Simulation summary

Compound  Symmetry  Case  Functional  Remark  Result
isolated system of one neutral gallium atom and one neutral gold atom  -  lowest electronic state found, positive when Au carries the partial positive charge  scalar-relativistic r²SCAN  -  dipole moment at a separation of 0.8 Å -1.65 D; dipole moment at a separation of 0.9 Å -0.86 D; dipole moment at a separation of 1 Å -0.16 D; dipole moment at a separation of 1.1 Å -1.04 D; dipole moment at a separation of 1.2 Å -0.82 D; dipole moment at a separation of 1.3 Å -0.69 D
Cu  Fm-3m  H-S pair (interstitial H and S on Cu's site), 108-site supercell, 2.49 Å apart, sharing no host neighbours, H beside 5 Cu  RPBE on rescaled r²SCAN geometries  not checked against measurements  Eb (positive if bound) 0.021 eV
clean (100) surface of TiN  -  reaction Ru(tmm)(CO)3 → Ru(tmm)(CO)2* + CO* (Ru(tmm)(CO)3 = tricarbonyl(trimethylenemethane)ruthenium) at a full inhibitor layer of pyridine (bound by pyridine → C5H4N* + ½ H2; 4.5 per nm²), 1.78 nm² surface unit cell  r²SCAN+rVV10  not checked against measurements; an unconfirmed saddle; its electronic state is in doubt; the top may be a constrained point on the way into the layer  apparent barrier (transition state vs. separated reactants) 1.42 eV; ΔE‡ (from the adsorbed state) 1.84 eV; ΔETS, inhibited minus uninhibited surface, each at its best site 2.19 eV
gas-phase reaction GeH3(OiPr) → GeH2 + iPrOH  -  -  r²SCAN-D4//PBE0-D3(BJ)  not checked against measurements  ΔH^‡(298 K), single step 212.1 kJ/mol
In₂O₃ in the amorphous state  -  O atom (bonded to 3 In at 2.09 to 2.12 Å), pristine structure from quench run 3  LAK on r²SCAN geometries  such values missed their lab check; a learned potential made the glass  C_Q(¹⁷O) 3.82 MHz
4H-silicon carbide  -  F–O complex (Fᵢ–Oᵢ), 4H polytype, charge 0, spin 1/2, about Cs symmetry, nucleus: O with 1 C at 1.40 Å and 2 Si at 1.75 to 1.76 Å, part of the defect, 1.4 Å from the atom with the most spin  HSE06  this charge is never the stable one  ¹⁷O isotropic hyperfine coupling constant -30.3 MHz; anisotropic ¹⁷O hyperfine coupling constant b (A∥ = a + 2b) -10.3 MHz; quadrupolar coupling constant χ of oxygen-17 8.53 MHz; EFG asymmetry parameter η 0.72; Voronoi atomic spin population ρ 0.058 electrons; s-orbital spin population in the atom's PAW sphere 0.003 electrons
a-Si₃N₄ (F: 4.3 nm⁻², NH: 4.3 nm⁻²)  -  reaction F* + Hf(NMe2)4 → NMe2* + HfF(NMe2)3 (Hf(NMe2)4 = tetrakis(dimethylamido)hafnium), 1.16 nm² surface unit cell  optB88-vdW//r²SCAN+rVV10  not checked against measurements; its edge-sharing tetrahedra may be unusually reactive; one patch of a glass that a learned potential made; the gaseous product is hardly bound there; the slab has a lower form  ΔE_rxn (separated reactants → adsorbed products) -0.62 eV
electron-impact fragmentation of BH₂Br gas into the cation BHBr⁺ and the atomic anion H⁻  -  -  B2GP-PLYP-D3(BJ)//ωB97X-D3(BJ)  not checked against measurements  Eth (thermochemical, 0 K) 11.27 eV
formation of the neutral aqueous complex [PdCl₂(H₂O)₂] from [PdCl(H₂O)₃]⁺ and Cl⁻ with release of H₂O  -  -  r²SCAN-D4/SMD//B3LYP-D4 with no outer waters  the same calculation in ωB97M-V/SMD missed its lab check; the method's mean absolute error on like measurements is 8.8 log units  binding constant expressed as log10 K at 25 °C 15.1
Ca1 Cd1 Pb1  P-62m, No. 189  r2SCAN-optimized geometry  LAK  -  resistivity–mean free path product for transport along a, constant-λ approximation 68.3 ×10⁻¹⁶ Ω m²; c-axis ρ₀λ figure of merit in the constant-mean-free-path approximation 87.2 ×10⁻¹⁶ Ω m²; resistivity times electron mean free path (same λ for all states, from the directional mean of the conductivity) 73.6 ×10⁻¹⁶ Ω m²
amorphous hydrogenated silicon carbonitride (a-SiCN:H) containing 39 at.% hydrogen (Si₃₆N₂₂C₂₈H₅₄ model)  -  reaction Si-H + H2S → Si-SH + H2 of one molecule with one Si-H bond, at one 1.49 Å bond picked for a low transition state, with the attacked Si bonded to 1 H, 2 N and 1 C, and the leaving H to 1 Si, in the product  r²SCAN+rVV10  the glass is a bond-switching model  net Bader charge of the silicon atom under attack 2.87 e; partial charge (Bader) on the molecule's S -0.65 e
amorphous InGaZnO4  -  O atom (bonded to 1 In, 1 Ga and 2 Zn; 3.96 Å from the defect) at an O vacancy holding one H (charge -1; as H on metal; the missing O was bonded to 3 In and 1 Ga; nearest metals In at 2.1 Å, In at 2.3 Å, Ga at 2.4 Å, In at 2.6 Å and Ga at 3.7 Å)  r²SCAN  such values missed their lab check; a learned potential made the glass; metals trap two of the electrons, and in HSE06 such forms are almost never as stable as charge +1; the sign means little, as η is near 1  C_Q(¹⁷O) -2.35 MHz; EFG asymmetry parameter η 0.97